Simulation summary

monoclinic Au2Ba2SeTe2 (C2/m, monoclinic) by sX-LDA -> calculated smallest direct gap 1.234 eV
tetragonal K2O7PbTa2 (I4/mmm, tetragonal) by DFT-r2SCAN -> calculated smallest direct gap 3.239 eV
monoclinic BaHfO8Sb2 (C2/m, monoclinic), ε_biax = -1.5% in the (001) plane by DFT-HSE06 -> calculated smallest direct gap 4.469 eV, energy relative to the unstrained cell 3.047 meV/atom, mean in-plane stress, positive in tension -1.548 GPa
monoclinic C38H22 (P2_1/c, monoclinic), at 0.5 GPa by non-SCC DFTB+LJ (tight binding) -> calculated smallest direct gap 1.743 eV
tetragonal CdSe4TiZn (I-4, tetragonal) by TPSS -> calculated smallest direct gap 1.616 eV
monoclinic GeO4Sn (C2, monoclinic), at 5 GPa by HSE06@PBE -> calculated smallest direct gap 3.201 eV
orthorhombic Cd4SSe2Te (Amm2, orthorhombic), at 2 GPa by GW (G0W0 from r²SCAN) -> calculated smallest direct gap 1.165 eV
GeH3BCl5PSi (P21/m), at 1 GPa by DD-PBE0 -> calculated smallest direct gap 5.195 eV
cubic Cd3Te4Zn (P-43m, cubic) by DFT-HSE06 -> calculated smallest direct gap 1.743 eV, hole mass (harmonic mean over directions) 0.233 m_e
trigonal O9Sr3Ti2Zr (P-3m1, trigonal), in the unit cell of Ba3ZrTi2O9 by evGW0@r²SCAN -> calculated smallest direct gap 4.364 eV
tetragonal BaK2O7Ta2 (I4/mmm, tetragonal), in the unit cell of K2SrTa2O7 by DFT-PBEsol -> calculated smallest direct gap 2.390 eV
Hf4Rh4Sb3As (P-43m) by DFT-HSE06 -> calculated smallest direct gap 1.581 eV, hole mass (harmonic mean over directions) 0.313 m_e